r2SCAN+U+rVV10 predicts that FeTlRbCl5 (C2/c, No. 15) has an average Rb Bader charge of 0.88 e, an average Tl Bader charge of 0.77 e, an average Fe Bader charge of 1.61 e and an average Cl Bader charge of -0.65 e. DFT-r2SCAN gives Fe2Rh9Ir (P4/mmm) an average Fe Bader charge of 0.77 e, an average Rh Bader charge of -0.16 e and an average Ir Bader charge of -0.13 e. DFT-r2SCAN predicts that InAgF4 (Cmmm, No. 65) has an average Ag Bader charge of 0.83 e, an average In Bader charge of 2.18 e and an average F Bader charge of -0.75 e. DFT-r2SCAN predicts that K4Ti2(O2)2F8·H2O (C2/c, No. 15) has an average K Bader charge of 0.90 e, an average Ti Bader charge of 2.40 e, an average O Bader charge of -0.73 e, an average H Bader charge of 0.61 e and an average F Bader charge of -0.75 e. r2SCAN+rVV10 gives MnGaAlSe4 (I-4) an average Mn Bader charge of 1.13 e, an average Ga Bader charge of 1.08 e, an average Al Bader charge of 2.22 e and an average Se Bader charge of -1.11 e. DFT-r2SCAN predicts that Au4Ag2Sr3 (C2/m, No. 12) has an average Sr Bader charge of 1.44 e, an average Ag Bader charge of -0.36 e and an average Au Bader charge of -0.90 e. r2SCAN+U+rVV10 predicts that KNiRhBr6 (P312) has an average K Bader charge of 0.86 e, an average Ni Bader charge of 1.02 e, an average Rh Bader charge of 0.75 e and an average Br Bader charge of -0.44 e. DFT-r2SCAN gives GaNiY2 (P4/mmm, No. 123) an average Y Bader charge of 1.50 e, an average Ni Bader charge of -1.59 e and an average Ga Bader charge of -1.40 e. DFT-r2SCAN predicts that CuPt5Si (P4/mmm, No. 123) has an average Pt Bader charge of -0.44 e, an average Cu Bader charge of 0.52 e and an average Si Bader charge of 1.70 e. DFT-r2SCAN predicts that AlInAu6 (C2/m, No. 12) has an average Au Bader charge of -0.48 e, an average In Bader charge of 0.92 e and an average Al Bader charge of 1.96 e. r2SCAN+U predicts that RuMnNa2O6 (P21/c, No. 14) has an average Na Bader charge of 0.89 e, an average Mn Bader charge of 2.05 e, an average Ru Bader charge of 2.26 e and an average O Bader charge of -1.01 e. r2SCAN+U predicts that Ti2MnSr3O9 (P-3m1, No. 164) has an average Sr Bader charge of 1.63 e, an average Mn Bader charge of 2.03 e, an average Ti Bader charge of 2.37 e and an average O Bader charge of -1.29 e. DFT-r2SCAN predicts that PtPd6Sr3B2 (R-3m, No. 166) has an average Sr Bader charge of 1.34 e, an average Pd Bader charge of -0.51 e, an average Pt Bader charge of -1.11 e and an average B Bader charge of 0.09 e. DFT-r2SCAN predicts that C1b AgMgAs has an average Mg Bader charge of 1.63 e, an average Ag Bader charge of -0.09 e and an average As Bader charge of -1.54 e. DFT-r2SCAN gives Pt8La3Sr (R3m, No. 160) an average Sr Bader charge of 1.34 e, an average La Bader charge of 1.55 e and an average Pt Bader charge of -0.75 e. DFT-r2SCAN predicts that In2MgLa (Fm-3m, No. 225) has an average La Bader charge of 1.21 e, an average Mg Bader charge of 1.38 e and an average In Bader charge of -1.30 e. DFT-r2SCAN gives Sn3Cu2Ca2 (C2/m, No. 12) an average Ca Bader charge of 1.35 e, an average Cu Bader charge of -0.59 e and an average Sn Bader charge of -0.51 e. DFT-r2SCAN gives Pt3Ti (P63/mmc, No. 194) an average Ti Bader charge of 1.70 e and an average Pt Bader charge of -0.57 e. r2SCAN+rVV10 gives C4H8Cl2CuN2O4 (C2/c, No. 15) an average N Bader charge of -0.71 e, an average H Bader charge of 0.42 e, an average Cu Bader charge of 1.18 e, an average C Bader charge of 0.48 e, an average O Bader charge of -0.94 e and an average Cl Bader charge of -0.65 e. r2SCAN+rVV10 gives C4H10N4S2 (P21/c, No. 14) an average C Bader charge of 0.41 e, an average H Bader charge of 0.33 e, an average N Bader charge of -1.30 e and an average S Bader charge of 0.16 e. DFT-r2SCAN gives Li2TcGaH6 (Cm) an average Li Bader charge of 0.89 e, an average Tc Bader charge of 0.30 e, an average Ga Bader charge of 0.49 e and an average H Bader charge of -0.43 e. DFT-r2SCAN predicts that Au9Ag2Ca3 (Immm, No. 71) has an average Ca Bader charge of 1.50 e, an average Ag Bader charge of 0.07 e and an average Au Bader charge of -0.52 e. r2SCAN+U+rVV10 predicts that NiF4 (C2/m) has an average Ni Bader charge of 1.48 e and an average F Bader charge of -0.37 e. DFT-r2SCAN predicts that CaAgSn2S4 (P2/m) has an average Ag Bader charge of 0.48 e, an average Ca Bader charge of 1.50 e, an average Sn Bader charge of 1.19 e and an average S Bader charge of -1.09 e. DFT-r2SCAN gives In7Rh4La3 (C2/m, No. 12) an average La Bader charge of 1.48 e, an average Rh Bader charge of -1.16 e and an average In Bader charge of 0.03 e. DFT-r2SCAN gives Co2Y2Si (C2/c, No. 15) an average Y Bader charge of 1.52 e, an average Co Bader charge of -1.05 e and an average Si Bader charge of -0.95 e. r2SCAN+U gives VBaF5 (C2/c, No. 15) an average Ba Bader charge of 1.76 e, an average V Bader charge of 2.13 e and an average F Bader charge of -0.78 e. DFT-r2SCAN predicts that InTi2ZrB (P4/mmm, No. 123) has an average Zr Bader charge of 1.38 e, an average Ti Bader charge of 1.25 e, an average In Bader charge of -1.50 e and an average B Bader charge of -2.37 e. r2SCAN+rVV10 gives PdTeI2 (P-1, No. 2) an average Pd Bader charge of -0.03 e, an average Te Bader charge of 0.45 e and an average I Bader charge of -0.21 e. DFT-r2SCAN gives SrRhSn4 (Cmcm) an average Sr Bader charge of 1.36 e, an average Rh Bader charge of -1.02 e and an average Sn Bader charge of -0.08 e. r2SCAN+U predicts that melilite-type V2CoK2O7 has an average K Bader charge of 0.88 e, an average Co Bader charge of 1.43 e, an average V Bader charge of 2.26 e and an average O Bader charge of -1.10 e. DFT-r2SCAN gives MgPt2RhO6 (Cmmm) an average Mg Bader charge of 1.77 e, an average Pt Bader charge of 1.59 e, an average Rh Bader charge of 1.05 e and an average O Bader charge of -1.00 e.